First-principles data

DSH gives B2NAs (I-42d) (on the lattice of B2NP) a calculated minimum direct band gap of 3.258 eV. GGA-PBEsol predicts that SnSi3O8 (Pmmm) (on the lattice of GeSi3O8) has a calculated minimum direct band gap of 4.175 eV.